Calculations on HfTi6N7 (space group C2/m) (-0.8% uniaxial strain along [001]) with GFN1-xTB (tight binding) yield a mean atomic volume of 9.2 Å3/atom.
With PBE, we obtain for PbZn2SSe2 (space group P-3m1) a mean atomic volume of 21.5 Å3/atom.
Calculations on Sb4SSe2Te3 (space group Cm) with PET-OMAD-S+D3(BJ) (machine-learned potential) yield a mean atomic volume of 26.7 Å3/atom.
With PBE, we obtain for MoCuAl (space group Imma) (under 12 GPa pressure) a mean atomic volume of 14.4 Å3/atom.
With SevenNet-0 (machine-learned potential), we obtain for Mn2CoNi (space group P2/m) (-1.2% biaxial strain in the (001) plane) a mean atomic volume of 10.5 Å3/atom.
With PBEsol, we obtain for Zn2Sn3O8 (space group P63mc) (-2% biaxial strain parallel to (0001)) a mean atomic volume of 12.0 Å3/atom.
With r²SCAN, we obtain for Sr2HfTiO6 (space group Pmm2) (+3% biaxial strain in the (001) plane) a mean atomic volume of 13.6 Å3/atom.
Calculations on MgZn3O4 (space group P3m1) (-1.2% biaxial strain parallel to (0001)) with SevenNet-0 (machine-learned potential) yield a mean atomic volume of 12.2 Å3/atom.